An O atom (bonded to 2 Ga and 1 Zn; 3.55 Å from the defect) at an O vacancy holding one H (charge +1; as H on metal; the missing O was bonded to 1 Ga and 2 Zn; nearest metals Zn at 1.9 Å, Zn at 2.1 Å, Ga at 2.1 Å, Zn at 2.8 Å and In at 3.3 Å) in InGaZnO$_{4}$ in the amorphous phase was studied in r2SCAN meta-GGA (remark: such values missed their lab check; a learned potential made the glass; includes a lasting rearrangement of the glass), where its C_Q(¹⁷O) equals 2.61 MHz and its EFG asymmetry parameter η equals 0.55.